Computed values

| Formula | System | Method | Remark | Result |
|---|---|---|---|---|
| free-standing Hf0.5Zr0.5O2 slab (parent phase: monoclinic P21/c, orientation: (111), cation layers: 5) | Hf/Zr alternating plane by plane, after adsorption of 3 HCl per side per 49 Å² cell | PBEsol on r2SCAN+rVV10 geometries | not checked against measurements | surface energy (mean of both faces, relative to the crystal and free HCl at 0 K) 0.0 J/m2; energy relative to the bulk monoclinic (P21/c) phase and free HCl at 0 K -3.3 meV per cation |
| a free-standing (100) film of 6 cation layers cut from antipolar orthorhombic (Pbca) ZrO2 | indexed on a 10.1 × 5.3 × 5.1 Å cell, bare | one-shot HSE06 on r2SCAN+rVV10 orbitals and geometries | not checked against measurements; it may have no barrier to the lower form; only metastable | surface energy (mean of both faces) 1.8 J/m2; energy relative to the bulk monoclinic (P21/c) phase 543.1 meV per cation |